First-principles data

[r²SCAN] SmRuGe (P4/nmm): worst-axis ρ0λ = 17.7 ×10⁻¹⁶ Ω m²
[r²SCAN] ZrCu₆Zn₆ intermetallic (Immm): worst-axis ρ0λ = 14.3 ×10⁻¹⁶ Ω m²
[r²SCAN] Sr₂Pt₃Zn₆ intermetallic (P6̄2m): worst-axis ρ0λ = 16.3 ×10⁻¹⁶ Ω m²
[r2SCAN+rVV10] GaCr3VTe8 (R3m): worst-axis ρ0λ = 467 ×10⁻¹⁶ Ω m², transport spin polarization = 32 %
[r²SCAN] Cu₂AgAu₂Ga₂ intermetallic (C2/m): worst-axis ρ0λ = 13.8 ×10⁻¹⁶ Ω m²
[r²SCAN] ScHf₃Al₈ intermetallic (P3m1): worst-axis ρ0λ = 29.3 ×10⁻¹⁶ Ω m²
[r²SCAN] Pd₂Au₅In intermetallic (Pbam): worst-axis ρ0λ = 20.4 ×10⁻¹⁶ Ω m²
[r²SCAN] TaNiRhIr intermetallic (Pmmm): worst-axis ρ0λ = 21.7 ×10⁻¹⁶ Ω m², transport spin polarization = -30 %